Relaxed structures from a DFT study of these cases:
- an N dangling bond (backed by two Si) with added F near the interface of Si3N4 on the polar faces of Al0.25Ga0.75N
- an N dangling bond (backed by two Si) near the interface of Si3N4 on the polar faces of Al0.25Ga0.75N

They can include metastable forms and reference structures, such as a clean host or a free molecule. Learned potentials proposed many of the starting structures, and made any amorphous part.

A periodic cell (Al20Ga55H20N146Si50, charge +2, net moment 1 μB), relaxed in r2SCAN:
291
Lattice="11.4786 0 0 -0.4415 11.4701 0 -0.3003 -0.2072 23.7841" pbc="T T T"
N 10.171 1.236 0.48
N 0.012 6.643 0.515
N 9.146 4.434 0.675
N 6.954 1.999 0.815
N 3.807 2.725 0.837
N 0.728 3.537 0.833
N 6.059 5.035 0.759
N 2.096 8.906 0.839
N 10.536 9.695 0.783
N 4.276 11.09 0.789
N 1.614 0.427 0.93
N 3.075 5.812 0.925
N 8.276 7.38 0.882
N 5.212 8.048 0.906
N 7.452 10.402 0.957
Ga 8.715 2.496 1.232
Ga 10.124 7.867 1.317
Al 9.23 10.998 1.286
Ga 6.528 0.287 1.414
Al 0.379 1.69 1.351
Ga 5.659 3.198 1.42
Ga 10.926 4.875 1.403
Ga 1.769 7.054 1.372
Al 0.82 10.202 1.42
Ga 3.325 0.913 1.462
Ga 2.552 4.11 1.464
Ga 7.803 5.57 1.46
Al 4.731 6.272 1.454
Ga 6.953 8.624 1.548
Ga 3.869 9.333 1.505
N 8.771 2.522 3.247
N 9.204 10.941 3.205
N 0.343 1.76 3.268
N 10.943 4.852 3.309
N 10.079 7.849 3.268
N 0.841 10.083 3.321
N 6.513 0.2 3.357
N 3.471 0.96 3.393
N 5.637 3.328 3.37
N 2.555 4.062 3.406
N 7.802 5.551 3.37
N 4.801 6.331 3.371
N 1.714 7.115 3.365
N 6.93 8.61 3.443
N 3.877 9.323 3.422
Ga 1.662 0.451 3.93
Ga 10.078 1.247 3.931
Ga 6.98 2.014 3.923
Al 3.02 5.832 3.933
Ga 10.524 9.657 3.92
Ga 3.881 2.761 4
Ga 0.785 3.521 3.968
Ga 9.182 4.286 3.953
Al 6.064 5.061 3.984
Ga -0.054 6.614 3.987
Ga 8.316 7.344 3.978
Al 5.195 8.078 4.017
Al 2.115 8.859 3.998
Ga 7.441 10.435 3.964
Ga 4.33 11.146 4.034
N 1.679 0.459 5.897
N 10.084 1.225 5.886
N 6.973 1.955 5.898
N 3.88 2.75 5.94
N 0.761 3.544 5.923
N 9.238 4.3 5.902
N 6.092 5.044 5.867
N 2.984 5.843 5.856
N -0.046 6.56 5.938
N 8.323 7.359 5.91
N 5.179 8.127 5.895
N 2.15 8.85 5.899
N 10.521 9.65 5.872
N 7.41 10.452 5.915
N 4.357 11.128 5.984
Al 6.536 0.211 6.527
Ga 8.748 2.496 6.507
Ga 5.658 3.256 6.533
Ga 2.555 4.05 6.526
Al 10.968 4.802 6.52
Ga 7.861 5.557 6.498
Ga 4.76 6.319 6.522
Al 1.707 7.094 6.493
Ga 10.1 7.874 6.528
Ga 6.965 8.642 6.503
Al 3.881 9.364 6.524
Ga 0.816 10.143 6.546
Ga 9.198 10.916 6.536
Ga 3.441 0.96 6.564
Ga 0.369 1.736 6.556
N 6.53 0.208 8.435
N 10.983 4.788 8.421
N 7.819 5.55 8.437
N 1.719 7.088 8.387
N 6.938 8.62 8.45
N 3.916 9.324 8.418
N 3.416 0.993 8.532
N 0.41 1.696 8.532
N 8.751 2.497 8.454
N 5.626 3.277 8.499
N 2.604 4 8.494
N 4.818 6.31 8.487
N 10.098 7.906 8.473
N 0.839 10.186 8.523
N 9.206 10.911 8.491
Ga 9.19 4.306 9.024
Al 6.102 5.027 9.048
Ga -0.049 6.6 9.023
Ga 8.308 7.356 9.013
Al 5.217 8.086 9.028
Ga 10.081 1.231 9.106
Ga 6.978 1.988 9.083
Al 3.894 2.745 9.094
Ga 0.831 3.511 9.121
Ga 3.015 5.808 9.086
Ga 2.147 8.852 9.105
Ga 7.423 10.402 9.076
Ga 4.306 11.128 9.064
Al 1.711 0.448 9.167
Ga 10.551 9.687 9.179
N 8.34 7.375 10.928
N 5.21 8.077 10.924
N 3.905 2.748 11.01
N 9.189 4.306 10.953
N 6.128 4.995 10.953
N -0.021 6.638 10.952
N 7.433 10.402 11.043
N 4.266 11.038 11.014
N 1.686 0.447 11.103
N 10.069 1.291 11.057
N 7.039 1.967 11.064
N 0.82 3.491 11.139
N 2.968 5.826 11.058
N 2.178 8.793 11.08
N 10.556 9.745 11.205
Ga 10.96 4.863 11.514
Ga 4.79 6.268 11.55
Ga 6.471 0.152 11.588
Al 8.784 2.571 11.575
Ga 5.68 3.217 11.604
Ga 7.864 5.617 11.579
Ga 10.093 7.897 11.597
Ga 6.985 8.594 11.559
Al 3.924 9.258 11.6
Ga 3.478 0.945 11.712
Al 0.349 1.702 11.654
Ga 2.612 4.033 11.727
Al 1.666 7.062 11.667
Ga 9.134 11.016 11.741
Ga 0.937 10.104 11.846
H 0.228 1.55 13.24
H 3.745 1.115 13.293
N 6.127 -0.012 13.431
N 8.922 2.944 13.388
N 10.778 5.198 13.446
N 8.059 5.774 13.51
N 5.002 6.109 13.469
N 9.991 7.814 13.501
N 6.979 8.293 13.46
N 1.413 7.103 13.557
N 4.056 8.681 13.565
N 5.617 3.126 13.748
N 3.028 4.246 13.698
N 9.042 -0.013 13.805
N 1.57 9.793 13.806
H 6.608 3.353 13.911
H -0.028 4.532 13.851
Si 9.136 4.563 13.933
Si 8.393 7.42 14.014
Si 5.491 7.635 14.05
H 4.251 9.621 13.95
Si -0.217 6.83 14.106
Si 4.671 4.644 14.246
H 0.479 2.685 14.276
Si 2.386 8.322 14.32
H 9.354 10.968 14.346
Si 5.661 1.321 14.449
Si 6.989 11.161 14.496
Si 8.861 1.709 14.557
N 0.574 3.416 15
Si 0.912 10.595 15.088
N 7.293 1.365 15.168
Si 2.167 3.94 15.176
N 1.563 0.803 15.33
N 10.689 10.664 15.512
N 9.209 4.328 15.606
N 10.128 1.851 15.745
N 3.373 2.78 15.705
N 8.465 7.872 15.731
N 4.689 0.482 15.777
N 5.689 7.666 15.765
N 6.611 10.192 15.834
N -0.363 6.798 15.861
Si 10.627 3.473 16.02
N 4.789 4.832 15.969
N 2.808 8.038 16.022
Si -0.066 0.825 16.099
Si 3.053 1.172 16.098
H 9.075 5.141 16.192
N 1.998 5.283 16.268
Si 7.033 8.596 16.318
Si 9.826 7.597 16.738
N 1.295 10.031 16.735
Si 4.37 7.945 16.753
Si 5.29 10.865 16.822
H 6.488 2.037 16.947
Si 4.615 3.343 16.85
Si 0.522 5.775 17.001
Si 3.505 5.4 17.065
Si -0.354 10.222 17.133
N 4.24 9.585 17.389
N -0.371 4.229 17.454
Si 2.508 9.184 17.456
N 5.741 2.328 17.585
H 6.834 6 17.583
N 2.602 1.365 17.742
N -0.08 0.351 17.832
N 10.324 8.93 17.78
N 9.411 6.436 17.924
N 3.546 3.994 18.04
N 4.099 6.71 17.971
H 1.904 0.7 18.057
N 7.039 8.782 18.052
N 6.858 0.065 18.168
N 0.622 6.768 18.436
H 8.746 2.148 18.492
Si 7.926 5.946 18.565
Si 2.725 2.716 18.773
Si 7.484 10.339 18.789
N 9.668 2.226 18.91
Si 10.073 3.896 18.879
Si 5.884 1.274 19.068
Si 10.417 0.737 19.247
N 8.363 4.418 19.175
Si 10.585 6.505 19.203
N 2.11 8.879 19.214
N 9.065 10.719 19.293
Si 10.132 9.322 19.479
Si 6.464 8.094 19.571
Si 4.26 6.249 19.687
N 1.408 3.053 19.837
Si 1.601 7.287 19.8
N 3.965 2.209 19.851
N 10.944 4.975 19.918
N 4.526 11.274 19.86
N 5.413 4.893 20.011
N 7.445 6.795 20.021
N 2.564 5.877 20.127
N 9.892 7.78 20.125
N 4.869 7.956 20.167
N 2.143 0.335 20.343
N 6.433 2.477 20.251
Si 7.131 4.041 20.297
N 7.072 9.514 20.373
Si 1.144 4.666 20.473
N -0.065 9.908 20.496
Si 1.655 10.086 20.452
Si 3.779 0.712 20.637
Si 4.921 3.347 20.615
Si 4.522 9.632 20.753
N 11.003 1.004 20.95
Si 1.134 1.62 20.907
H -0.432 10.758 20.96
Si 8.656 7.312 21.165
N 0.686 7.383 21.393
H 0.16 8.257 21.364
N 7.962 8.948 21.625
N 3 9.836 21.631
Si 7.089 10.507 21.845
N 8.394 0.398 21.983
N 7.325 4.361 22.027
N 4.47 3.643 22.243
N 0.755 4.854 22.174
N 9.492 6.099 22.186
N 5.42 10.178 22.209
N 4.024 0.958 22.313
Si 9.733 1.306 22.362
N 1.648 2.321 22.396
N 10.091 3.086 22.369
H 5.42 6.141 22.382
Si -0.175 6.27 22.493
Si 8.924 4.418 22.699
Si 5.728 4.754 22.796
Si 3.384 2.427 22.91
Si 0.342 3.375 22.897
Si 3.957 10.867 22.851
H 10.306 9.514 23.545
H 1.877 8.686 23.603
H 7.9 7.165 23.652
H 4.93 7.882 23.669
H 6.935 10.015 23.768

A periodic cell (Al20Ga55H20N146Si50, charge +3), relaxed in r2SCAN:
291
Lattice="11.4786 0 0 -0.4415 11.4701 0 -0.3003 -0.2072 23.7841" pbc="T T T"
N 10.173 1.237 0.48
N 0.012 6.644 0.514
N 9.147 4.432 0.673
N 3.808 2.725 0.834
N 0.725 3.539 0.833
N 6.058 5.034 0.75
N 2.097 8.908 0.831
N 10.537 9.697 0.776
N 4.277 11.09 0.787
N 6.963 1.996 0.853
N 8.276 7.379 0.876
N 5.212 8.049 0.898
N 1.617 0.433 0.954
N 3.069 5.81 0.953
N 7.454 10.399 0.953
Ga 8.742 2.504 1.236
Ga 10.12 7.868 1.316
Al 9.231 10.996 1.287
Ga 6.526 0.264 1.418
Al 0.369 1.702 1.356
Ga 5.648 3.212 1.419
Ga 10.925 4.882 1.403
Ga 1.754 7.065 1.376
Al 0.816 10.192 1.419
Ga 3.341 0.915 1.469
Ga 2.542 4.094 1.467
Ga 7.805 5.571 1.457
Al 4.745 6.278 1.453
Ga 6.954 8.62 1.547
Ga 3.87 9.33 1.505
N 8.773 2.522 3.241
N 9.206 10.942 3.202
N 0.345 1.76 3.265
N 10.945 4.854 3.306
N 10.081 7.851 3.264
N 0.843 10.087 3.316
N 6.516 0.203 3.354
N 3.471 0.961 3.393
N 5.641 3.326 3.362
N 2.558 4.066 3.403
N 7.803 5.553 3.365
N 4.8 6.332 3.363
N 1.717 7.118 3.36
N 6.931 8.611 3.439
N 3.879 9.325 3.418
Ga 1.663 0.453 3.941
Ga 10.08 1.243 3.935
Ga 6.984 2.015 3.931
Al 3.022 5.836 3.939
Ga 10.524 9.657 3.923
Ga 3.883 2.763 4.002
Ga 0.784 3.525 3.972
Ga 9.183 4.291 3.954
Al 6.068 5.064 3.983
Ga -0.055 6.616 3.989
Ga 8.318 7.346 3.979
Al 5.197 8.082 4.017
Al 2.119 8.864 4
Ga 7.445 10.433 3.967
Ga 4.332 11.146 4.038
N 1.682 0.463 5.899
N 10.086 1.229 5.884
N 6.976 1.958 5.896
N 3.882 2.755 5.936
N 0.764 3.547 5.92
N 9.24 4.302 5.898
N 6.093 5.046 5.862
N 2.986 5.847 5.854
N -0.043 6.564 5.935
N 8.326 7.362 5.907
N 5.181 8.131 5.891
N 2.152 8.855 5.896
N 10.524 9.654 5.87
N 7.412 10.456 5.912
N 4.359 11.132 5.982
Al 6.539 0.214 6.531
Ga 8.752 2.5 6.511
Ga 5.661 3.26 6.537
Ga 2.557 4.055 6.531
Al 10.971 4.806 6.522
Ga 7.864 5.56 6.499
Ga 4.763 6.323 6.525
Al 1.709 7.099 6.496
Ga 10.102 7.878 6.53
Ga 6.967 8.645 6.504
Al 3.883 9.367 6.526
Ga 9.201 10.919 6.538
Ga 3.444 0.964 6.569
Ga 0.372 1.741 6.562
Ga 0.819 10.146 6.552
N 6.533 0.213 8.434
N 10.988 4.791 8.42
N 7.823 5.555 8.434
N 1.722 7.094 8.386
N 6.942 8.625 8.447
N 3.919 9.33 8.417
N 3.42 1 8.533
N 0.414 1.702 8.533
N 8.754 2.501 8.454
N 5.628 3.282 8.497
N 2.608 4.006 8.492
N 4.823 6.316 8.483
N 10.101 7.911 8.472
N 0.842 10.193 8.526
N 9.209 10.917 8.49
Ga 9.194 4.311 9.024
Al 6.105 5.032 9.047
Ga -0.045 6.604 9.024
Ga 8.311 7.361 9.012
Al 5.221 8.091 9.029
Ga 10.085 1.236 9.109
Ga 6.98 1.993 9.087
Al 3.896 2.755 9.102
Ga 0.837 3.517 9.13
Ga 3.018 5.815 9.088
Ga 2.15 8.857 9.106
Ga 7.427 10.407 9.076
Ga 4.309 11.133 9.065
Al 1.715 0.455 9.171
Ga 10.554 9.693 9.18
N 6.133 4.999 10.949
N 8.343 7.381 10.927
N 5.216 8.084 10.923
N 3.906 2.76 11.014
N 9.194 4.311 10.954
N -0.017 6.643 10.952
N 7.438 10.407 11.041
N 4.268 11.046 11.014
N 1.696 0.457 11.111
N 10.074 1.297 11.059
N 7.042 1.97 11.065
N 0.825 3.498 11.143
N 2.974 5.838 11.051
N 2.181 8.801 11.079
N 10.56 9.752 11.208
Ga 10.966 4.866 11.513
Ga 4.795 6.272 11.546
Ga 6.475 0.156 11.584
Al 8.786 2.576 11.575
Ga 5.682 3.223 11.612
Ga 7.866 5.621 11.569
Ga 10.098 7.902 11.591
Ga 6.988 8.6 11.559
Al 3.929 9.263 11.598
Ga 3.489 0.961 11.711
Al 0.353 1.71 11.659
Al 1.671 7.068 11.662
Ga 9.136 11.024 11.743
Ga 2.614 4.053 11.76
Ga 0.942 10.113 11.843
H 0.227 1.533 13.245
H 3.81 1.135 13.305
N 6.12 -0.023 13.427
N 8.922 2.948 13.388
N 10.785 5.199 13.447
N 8.072 5.785 13.504
N 5.035 6.103 13.463
N 9.99 7.806 13.497
N 6.981 8.303 13.463
N 1.409 7.123 13.551
N 4.059 8.678 13.565
N 5.609 3.128 13.737
N 3.009 4.278 13.683
N 9.034 -0.009 13.806
N 1.574 9.8 13.808
H 6.594 3.354 13.925
H -0.022 4.531 13.852
Si 9.144 4.563 13.934
Si 8.39 7.432 14.018
Si 5.496 7.633 14.049
H 4.259 9.618 13.95
Si -0.212 6.827 14.109
Si 4.636 4.637 14.228
H 0.472 2.675 14.275
Si 2.389 8.328 14.313
H 9.345 10.972 14.345
Si 5.622 1.318 14.426
Si 6.979 11.165 14.496
Si 8.848 1.713 14.556
N 0.576 3.404 15
Si 2.181 3.926 15.145
Si 0.906 10.592 15.092
N 7.27 1.367 15.151
N 1.557 0.798 15.342
N 10.683 10.659 15.513
N 9.213 4.331 15.606
N 10.115 1.848 15.748
N 3.377 2.76 15.718
N 8.467 7.876 15.732
N 4.681 0.463 15.78
N 5.691 7.662 15.766
N 6.607 10.191 15.834
N -0.361 6.798 15.863
Si 10.63 3.468 16.017
N 4.773 4.824 15.96
N 2.81 8.037 16.019
Si -0.078 0.822 16.098
Si 3.049 1.165 16.111
H 9.081 5.143 16.194
N 1.995 5.27 16.262
Si 7.031 8.595 16.318
Si 9.828 7.594 16.739
N 1.289 10.023 16.738
Si 4.599 3.334 16.845
Si 4.372 7.932 16.754
Si 5.287 10.862 16.819
H 6.471 2.023 16.941
Si 0.525 5.765 16.999
Si 3.496 5.389 17.061
Si -0.36 10.218 17.133
N 4.234 9.577 17.386
N -0.373 4.223 17.456
Si 2.502 9.177 17.462
N 5.723 2.308 17.583
H 6.831 5.997 17.583
N -0.088 0.346 17.833
N 2.59 1.349 17.756
N 10.32 8.927 17.784
N 9.41 6.433 17.924
N 4.092 6.701 17.969
H 1.871 0.701 18.061
N 3.545 3.994 18.052
N 7.035 8.778 18.053
N 6.853 0.057 18.17
N 0.623 6.762 18.436
H 8.752 2.143 18.473
Si 7.925 5.943 18.563
Si 2.721 2.713 18.773
Si 7.481 10.333 18.788
N 9.662 2.221 18.919
Si 10.072 3.891 18.878
Si 5.879 1.265 19.065
Si 10.41 0.731 19.246
N 8.362 4.415 19.175
Si 10.585 6.499 19.201
N 2.109 8.874 19.218
N 9.06 10.714 19.3
Si 10.129 9.316 19.481
Si 6.461 8.087 19.571
Si 4.256 6.24 19.682
N 1.409 3.046 19.848
Si 1.601 7.28 19.8
N 3.961 2.2 19.851
N 10.944 4.97 19.921
N 4.521 11.263 19.861
N 5.415 4.888 20.015
N 7.444 6.79 20.023
N 2.563 5.871 20.132
N 9.893 7.773 20.127
N 6.429 2.472 20.246
N 4.866 7.949 20.166
Si 7.128 4.037 20.292
N 2.139 0.327 20.352
N 7.069 9.509 20.374
Si 1.145 4.663 20.472
N -0.069 9.902 20.501
Si 1.649 10.079 20.456
Si 3.776 0.705 20.635
Si 4.917 3.343 20.608
Si 4.517 9.621 20.753
Si 1.129 1.613 20.909
N 10.995 0.998 20.954
H -0.436 10.752 20.964
Si 8.655 7.307 21.162
N 0.687 7.379 21.396
H 0.158 8.252 21.365
N 7.963 8.948 21.623
N 2.996 9.828 21.636
Si 7.085 10.501 21.843
N 8.38 0.403 21.995
N 7.323 4.352 22.026
N 4.467 3.639 22.241
N 0.76 4.851 22.178
N 9.491 6.094 22.186
N 5.418 10.17 22.21
N 4.025 0.953 22.314
Si 9.733 1.306 22.353
N 1.641 2.306 22.407
N 10.09 3.084 22.369
H 5.416 6.143 22.378
Si -0.176 6.268 22.489
Si 8.923 4.418 22.694
Si 5.727 4.755 22.783
Si 3.955 10.859 22.847
Si 3.382 2.422 22.904
Si 0.338 3.372 22.895
H 10.301 9.512 23.538
H 7.899 7.166 23.646
H 1.878 8.684 23.594
H 4.933 7.889 23.661
H 6.943 10.006 23.764

A periodic cell (Al20Ga55H20N146Si50, charge -1), relaxed in HSE06:
291
Lattice="11.4786 0 0 -0.4415 11.4701 0 -0.3003 -0.2072 23.7841" pbc="T T T"
H 7.31 10.453 0.036
N 0.029 6.633 0.526
N 10.185 1.233 0.554
N 9.164 4.406 0.68
N 3.82 2.723 0.83
N 0.747 3.524 0.832
N 6.078 5.037 0.76
N 2.111 8.911 0.849
N 10.547 9.696 0.828
N 4.295 11.086 0.778
N 6.973 2.005 0.872
N 8.295 7.381 0.916
N 5.232 8.053 0.913
N 1.624 0.429 0.981
N 3.09 5.816 0.975
N 7.455 10.444 1.034
Ga 8.743 2.49 1.241
Ga 10.125 7.868 1.317
Al 9.236 10.998 1.313
Ga 6.524 0.292 1.433
Ga 3.356 0.902 1.433
Al 0.386 1.69 1.375
Ga 5.669 3.211 1.408
Ga 2.563 4.099 1.447
Ga 10.942 4.87 1.383
Ga 7.829 5.582 1.426
Al 4.758 6.28 1.446
Ga 1.773 7.059 1.366
Al 0.822 10.2 1.425
Ga 6.981 8.65 1.524
Ga 3.892 9.34 1.495
N 9.222 10.942 3.249
N 0.354 1.767 3.294
N 8.785 2.525 3.274
N 10.957 4.853 3.304
N 10.097 7.848 3.289
N 0.853 10.081 3.336
N 6.515 0.211 3.39
N 3.487 0.963 3.388
N 5.644 3.338 3.372
N 2.566 4.062 3.403
N 7.818 5.554 3.361
N 4.821 6.34 3.373
N 1.724 7.121 3.371
N 6.94 8.623 3.445
N 3.888 9.329 3.424
Ga 1.68 0.454 3.912
Ga 10.088 1.249 3.943
Ga 6.99 2.025 3.916
Ga 9.194 4.294 3.946
Al 3.035 5.837 3.906
Ga 10.536 9.653 3.928
Ga 3.892 2.764 3.989
Ga 0.795 3.532 3.965
Al 6.082 5.068 3.973
Ga -0.043 6.614 3.984
Ga 8.322 7.35 3.962
Al 5.211 8.089 4.008
Al 2.131 8.86 3.995
Ga 7.447 10.442 3.965
Ga 4.336 11.15 4.037
N 2.995 5.848 5.844
N 1.69 0.464 5.894
N 10.093 1.231 5.903
N 6.981 1.964 5.903
N 3.887 2.755 5.935
N 0.77 3.551 5.924
N 9.248 4.308 5.903
N 6.103 5.051 5.862
N -0.037 6.562 5.941
N 8.33 7.366 5.908
N 5.188 8.135 5.892
N 2.16 8.855 5.9
N 10.531 9.654 5.885
N 7.418 10.459 5.925
N 4.361 11.133 5.992
Al 6.543 0.218 6.526
Ga 8.755 2.504 6.506
Ga 5.664 3.263 6.527
Ga 2.564 4.058 6.518
Al 10.977 4.806 6.521
Ga 7.87 5.564 6.493
Ga 4.769 6.326 6.509
Al 1.717 7.096 6.484
Ga 10.108 7.877 6.528
Ga 6.972 8.648 6.499
Al 3.89 9.368 6.521
Ga 0.827 10.149 6.544
Ga 9.206 10.919 6.54
Ga 3.447 0.968 6.562
Ga 0.381 1.742 6.553
N 6.535 0.217 8.435
N 10.989 4.792 8.419
N 7.824 5.555 8.432
N 1.724 7.096 8.378
N 6.944 8.626 8.448
N 3.921 9.329 8.413
N 3.421 1.002 8.527
N 0.415 1.702 8.528
N 8.755 2.504 8.454
N 5.629 3.286 8.49
N 2.609 4.01 8.482
N 4.824 6.317 8.473
N 10.103 7.911 8.473
N 0.844 10.19 8.52
N 9.209 10.914 8.496
Ga 9.196 4.311 9.025
Al 6.104 5.034 9.048
Ga -0.041 6.604 9.022
Ga 8.311 7.36 9.014
Al 5.221 8.09 9.026
Ga 10.085 1.236 9.104
Ga 6.978 2 9.087
Al 3.896 2.759 9.1
Ga 0.842 3.516 9.127
Ga 3.02 5.816 9.088
Ga 2.152 8.857 9.106
Ga 7.424 10.409 9.082
Ga 4.309 11.134 9.062
Al 1.715 0.453 9.164
Ga 10.557 9.693 9.189
N 9.195 4.312 10.95
N 6.128 4.999 10.943
N -0.018 6.64 10.946
N 8.343 7.378 10.923
N 5.212 8.083 10.915
N 10.067 1.293 11.049
N 3.902 2.763 11
N 2.965 5.841 11.036
N 7.43 10.409 11.047
N 4.266 11.044 11.004
N 1.685 0.448 11.086
N 7.037 1.979 11.059
N 0.821 3.495 11.125
N 2.178 8.804 11.074
N 10.557 9.752 11.21
Ga 10.969 4.863 11.523
Ga 6.465 0.166 11.593
Al 0.353 1.705 11.641
Al 8.786 2.577 11.573
Ga 5.669 3.226 11.627
Ga 7.861 5.618 11.582
Ga 4.783 6.27 11.558
Ga 10.098 7.896 11.603
Ga 6.984 8.592 11.564
Al 3.927 9.262 11.601
Ga 3.473 0.963 11.703
Al 1.669 7.07 11.674
Ga 2.605 4.056 11.782
Ga 9.131 11.025 11.755
Ga 0.944 10.114 11.867
H 0.237 1.503 13.218
H 3.693 1.111 13.282
N 6.104 0.025 13.427
N 8.945 2.941 13.378
N 10.8 5.193 13.449
N 6.98 8.269 13.449
N 8.081 5.762 13.496
N 5.015 6.1 13.454
N 1.391 7.151 13.544
N 9.99 7.804 13.494
N 4.058 8.683 13.552
N 5.578 3.134 13.73
N 2.956 4.278 13.656
N 9.027 -0.003 13.804
N 1.576 9.824 13.81
H 6.549 3.388 13.94
H -0.014 4.527 13.873
Si 9.158 4.559 13.928
H 4.262 9.614 13.947
Si 8.395 7.405 14.011
Si 5.491 7.61 14.044
Si -0.214 6.833 14.115
Si 4.556 4.648 14.215
H 0.466 2.643 14.304
Si 2.384 8.339 14.316
H 9.327 10.977 14.358
Si 5.624 1.35 14.465
Si 6.963 11.189 14.492
Si 8.854 1.721 14.564
N 0.566 3.389 15
Si 2.184 3.904 15.126
Si 0.904 10.597 15.11
N 7.277 1.386 15.151
N 1.538 0.799 15.371
N 10.681 10.645 15.526
N 9.214 4.308 15.592
N 3.381 2.741 15.699
N 8.465 7.852 15.715
N 4.671 0.473 15.768
N 10.118 1.833 15.751
N 5.691 7.656 15.753
N 6.592 10.177 15.789
N 4.707 4.834 15.943
N -0.383 6.782 15.862
Si 10.63 3.453 16.021
N 2.812 8.04 16.002
Si -0.086 0.8 16.136
Si 3.033 1.181 16.138
H 9.055 5.096 16.204
N 1.952 5.251 16.254
Si 7.037 8.589 16.303
Si 9.811 7.577 16.749
Si 4.375 7.929 16.748
N 1.287 10.012 16.741
Si 4.544 3.342 16.839
Si 5.278 10.867 16.788
H 6.428 2.053 16.935
Si 0.493 5.745 17.008
Si 3.446 5.393 17.058
Si -0.363 10.194 17.151
Si 2.51 9.157 17.449
N 4.24 9.576 17.37
N 11.076 4.21 17.46
N 5.694 2.356 17.578
H 6.83 6.019 17.648
N -0.13 0.313 17.848
N 2.597 1.36 17.778
N 10.311 8.902 17.787
N 9.409 6.42 17.934
N 6.84 0.117 18.041
N 4.058 6.702 17.95
N 7.074 8.768 18.013
N 3.508 4.003 18.054
H 2.039 0.627 18.187
N 0.602 6.742 18.438
H 8.734 2.142 18.523
Si 7.931 5.975 18.624
Si 2.696 2.727 18.796
Si 7.367 10.36 18.753
N 9.657 2.205 18.937
Si 10.064 3.883 18.898
Si 5.899 1.278 19.025
N 8.361 4.42 19.19
Si 10.565 6.51 19.232
N 2.108 8.84 19.18
Si 10.375 0.688 19.275
N 8.989 10.671 19.309
Si 10.101 9.292 19.49
Si 6.511 8.12 19.586
Si 4.28 6.279 19.677
N 4.995 -0.079 19.823
N 1.336 3.04 19.82
Si 1.601 7.262 19.784
N 10.94 4.969 19.921
N 3.85 2.27 19.958
N 5.42 4.9 20.026
N 2.566 5.863 20.123
N 7.491 6.825 20.069
N 4.9 7.919 20.124
N 6.409 2.489 20.218
N 9.874 7.768 20.173
N 6.664 9.74 20.198
N 2.149 0.318 20.341
Si 7.111 4.056 20.294
N -0.028 9.885 20.436
Si 1.718 10.063 20.422
Si 1.134 4.654 20.468
Si 4.907 3.356 20.613
Si 3.78 0.713 20.659
Si 4.806 9.731 20.678
N 11.01 0.957 20.948
Si 1.132 1.598 20.886
H -0.389 10.713 20.933
Si 8.666 7.318 21.323
H 0.139 8.207 21.344
N 0.685 7.347 21.389
N 3.135 9.889 21.517
Si 7.306 10.073 21.822
N 7.341 4.325 22.033
N 8.59 0.029 22.103
N 0.768 4.808 22.18
N 9.548 5.982 22.196
N 8.097 8.599 22.221
N 4.061 0.935 22.336
N 4.501 3.636 22.263
N 5.523 10.111 22.276
Si 9.757 1.155 22.384
N 1.663 2.284 22.387
N 10.097 2.989 22.393
H 5.445 6.133 22.386
Si -0.179 6.216 22.482
Si 8.958 4.362 22.685
Si 5.756 4.747 22.786
Si 4.062 10.823 22.807
Si 3.411 2.406 22.891
Si 0.343 3.32 22.885
H 1.881 8.699 23.613
H 10.194 9.488 23.59
H 7.938 7.386 23.688
H 4.967 7.912 23.678
